Calculated properties

r2SCAN+rVV10 predicts that a free-standing (10-10) film of 6 cation layers cut from wurtzite (P63mc) ZnO (2×1 cell, bare, doped with 1 In for Zn and 1 N for O per 34 Å² cell, dopants in the middle layers) (remark: not checked against measurements) has an average ECN of In of 4.0, an average bond length d_avg at the In site of 2.090 Å, a mean QTAIM charge of In of 1.72 e, a mean cation coordination number of N of 4, an average bond length d_avg at the N site of 1.970 Å and a mean QTAIM charge of N of -1.50 e.

r2SCAN gives scandium diffusing by the vacancy mechanism in IrAl (space group Pm-3m) (substituting for Al, as a complex with a vacant Al site) (remark: not checked against measurements; the ideal crystal is unstable in this method; activation energies built on it missed their lab check) a migration barrier in all three dimensions of 3.24 eV and a highest saddle-point energy for solute jumps, relative to the most stable solute–vacancy pair of 3.24 eV.

HSE06-D3(BJ)//r2SCAN+rVV10 gives the etch step *AlCl + HCl(g) → *AlCl-Cl + H (on 1 Cl) (HCl splitting its H-Cl bond; once the site has reacted with 1 HCl) on unterminated a-Al2O3 slab (Al site with starting neighbours O 1.71 Å, O 1.79 Å, O 1.82 Å, Cl 2.11 Å, cell area 1.11 nm²) (remark: not checked against measurements; a lower path may exist; one patch of a glass that a learned potential made) an energy barrier from the adsorbed reactants to the transition state of 0.89 eV and a ΔE‡ measured from the separated reactants of 0.33 eV.

a collision-limit estimate on r2SCAN-D4//PBE0-D3(BJ) gives the gas-phase reaction WOCl4(PH3) → WOCl4 + PH3 (remark: not checked against measurements; at the collision or kT/h limit) a log10 of an upper bound on the high-pressure rate constant in s⁻¹ at 300 °C of 13.1.

r2SCAN gives an O atom (bonded to 1 In, 1 Ga and 2 Zn; 2.76 Å from the defect) at an O vacancy holding one H (charge +1; as H on metal; the missing O was bonded to 2 In, 1 Ga and 1 Zn; nearest metals Ga at 1.7 Å, In at 2.2 Å, In at 2.5 Å, Zn at 2.5 Å and Ga at 3.2 Å) in a-InGaZnO (In:Ga:Zn = 2:1:3) (remark: such values missed their lab check; a learned potential made the glass) a ¹⁷O quadrupole coupling C_Q (eQV_zz/h) of 2.58 MHz and a η (EFG) of 0.79.

r2SCAN predicts that P on Si's site next to P on Si's site in Si2N2O (space group Cmc21) (charge -2, C1 symmetry, local vibrational mode: the 2nd highest of 2, mostly of atoms other than the defect's P, in a phonon gap) has a fraction of the mode's kinetic energy on one N atom 1.66 Å from the defect P atom of 0.31, a fraction of the mode's kinetic energy on a nearby Si atom (larger contribution of 2 such atoms) of 0.17, a fraction of the mode's kinetic energy on one N atom 1.53 Å from the defect P atom of 0.11, a fractional contribution of a nearby silicon atom to the kinetic energy of the mode (lesser of 2 such contributions) of 0.09, a fractional contribution of the defect's phosphorus atom to the kinetic energy of the mode of 0.08 and a fraction of the mode's kinetic energy on one N atom 1.70 Å from the defect P atom of 0.07.

PBEsol gives intergranular diffusion of S along the Σ9 (221)[1-10] symmetric tilt boundary in fcc Rh (remark: the same calculation in r2SCAN missed its lab check) a sum of migration energy along [1-10] and any defect formation energy of 0.77 eV and a sum of migration energy along [11-4] and any defect formation energy of 2.85 eV.

rev-vdW-DF2//r2SCAN+rVV10 predicts that the reaction HCl(g) → HCl(surface, split or whole) on initially clean amorphous HfO2 after adsorption of 10.0 HCl/nm² (cell area 1.20 nm²) (remark: not checked against measurements; a rebuilt layer, which a real surface needn't reach; one patch of a glass that a learned potential made) has a mean reaction energy between 7.5 nm⁻² and this coverage of -0.54 eV.

r2SCAN on r2SCAN+rVV10 geometries predicts that a free-standing (-111) film of 6 cation layers cut from monoclinic (P21/c) Hf0.5Zr0.5O2 (Hf and Zr in alternate planes, bare, doped with 2 Sc for Hf and 1 O vacancy per 44 Å² cell, dopants in the outermost cation layer) (remark: the same calculation in r2SCAN+rVV10 missed its lab check) has an energy of segregation from the centre of the film (negative if favourable) of -0.673 eV per Sc.

HSE06 on r2SCAN geometries predicts that an O atom (bonded to 1 Ga and 3 Zn; to 1 Ga and 2 Zn without the defect; 3.03 Å from the defect) at an O vacancy with one H 2.5 Å away (charge -1; as H on metal; the missing O was bonded to 1 Ga and 3 Zn; the metals nearest to the vacant site are Ga at 1.6 Å, Zn at 1.6 Å, Zn at 1.7 Å, Zn at 2.5 Å and Ga at 3.2 Å) in a-Ga-Zn-O (cation ratio Ga:Zn = 1:5) (remark: such values missed their lab check; a learned potential made the glass; metals trap two of the electrons, and in HSE06 such forms are almost never as stable as charge +1) has a ¹⁷O quadrupole coupling C_Q (eQV_zz/h) of 3.27 MHz.

ωB97M-V/SMD//B3LYP-D4 predicts that the transition state in the aqueous oxidation of the Si-Si bond of Si(SiH3)(OH)2-SiH3 (a cluster model of silicon) by Cl2 (3 further explicit waters, etchant at 1 mol/L, one-step oxidation; at this point: 2 Si-Cl bonds form, Si-Si breaks and Cl-Cl breaks) has a Wiberg bond index of the Si–Si bond to the leaving group of 0.70, a partial charge on the central Si from IAO population analysis of 1.13 e, a leaving-silicon IAO charge of 0.28 e and a Si-Cl Wiberg bond order (forming bond) of 0.11.

r2SCAN+rVV10 predicts that a 5-atom Fe cluster on α-cristobalite SiO2(101) with 4.9 single silanols per nm² (lowest heaped or upright form) has a shortest intracluster Fe–Fe distance of 2.32 Å, a shortest distance to a surface O atom of 2.09 Å, a sum of the Bader charges of the cluster atoms of 0.21 e, a Σm_Hirshfeld over the cluster atoms (spin only) of 15.9 μB and a metal–support adhesion energy of the whole cluster, with the free cluster held in its adsorbed shape (positive if bound) of 1.51 eV.